At the GGA-PBEsol level, rhombohedral BaCa$_{2}$Zn$_{3}$O$_{3}$S$_{3}$ [#146] shows an electron effective mass m* of 0.24 mₑ.

According to r²SCAN, CaMgIn4O8 [Pm] has an electron effective mass m* of 0.29 mₑ.

At the vdW-DF2 level, hexagonal BaSnTeO$_{6}$ [#188] shows an electron effective mass m* of 0.46 mₑ.

According to r²SCAN, orthorhombic CsAg$_{2}$F$_{3}$ [#71] has an electron effective mass m* of 0.47 mₑ.

At the r²SCAN level, rhombohedral Ag$_{2}$PbCdCl$_{6}$ [#146] shows an electron effective mass m* of 0.77 mₑ.

At the GGA-PBEsol level, rhombohedral Mg$_{3}$ZnSi$_{2}$O$_{8}$ [#166] shows an electron effective mass m* of 0.36 mₑ.

At the GGA-PBEsol level, orthorhombic ordered Hg$_{0.25}$Zn$_{0.75}$Te [#25] shows an electron effective mass m* of 0.05 mₑ.

According to r²SCAN, rhombohedral LiAg$_{3}$TiSe$_{3}$S [#160] has an electron effective mass m* of 1.76 mₑ.

According to r²SCAN, orthorhombic CdZn$_{3}$SeS$_{3}$ [#38] has an electron effective mass m* of 0.17 mₑ.

According to rSCAN, SnHgS2 [P-3m1] has an electron effective mass m* of 0.33 mₑ.

According to GGA-PBEsol, Sb2SiO5 [Cmc21] has an electron effective mass m* of 0.39 mₑ.

According to TPSS, CsY2TlSe4 [P-6m2] has an electron effective mass m* of 0.67 mₑ.

According to PBEsol+D3(BJ), rhombohedral CdSiS$_{3}$ [#148] has an electron effective mass m* of 0.48 mₑ.

According to LDA, CsNaS2 [Imm2] has an electron effective mass m* of 0.61 mₑ.

According to HSE06+D3(BJ), triclinic HgGaF$_{4}$ [#2] (remark: doubtful) has an electron effective mass m* of 0.64 mₑ.

At the r2SCAN+D3(BJ) level, tetragonal LiAgSO$_{4}$ [#82] shows an electron effective mass m* of 0.62 mₑ.